Simulation summary

[PBE+D2] K3S2O [P3] (remark: doubtful: it includes the strain energy of another functional's geometry): enthalpy of mixing ΔH_mix from the P-62m end members KS and KO = -37.65 meV per atom